DFT results

DFT (r2SCAN) gives ZnMg3Te4 (#215) an electronic permittivity by r2SCAN of 5.57.
DFT (r2SCAN) predicts that Cu2CdSnTe3Se (Cm) has a net magnetic moment of 0.00 μB/atom.
r2SCAN, with faces that a learned potential relaxed and DFT didn't gives CrMn3Se6 (#148) a formation energy of a 5 nm particle, from slabs that a learned potential relaxed and DFT didn't of -0.663 eV per atom.
r2SCAN+rVV10 gives GaScZnO4 (#12) a bulk modulus of 179 GPa.